DFT results

1. cubic In₄LaY [F4̄3m]: DFT-HSE06 frequency of the lowest Γ-point optical mode (negative values denote imaginary frequencies) 39.11 1/cm
2. In3AlP3Sb [Pmm2], +1% biaxial strain in the (100) plane: r2SCAN50 calculated minimum direct band gap 3.314 eV, E(ε) − E(0) 2.423 meV per atom, mean in-plane normal stress in the tension-positive convention 1.502 GPa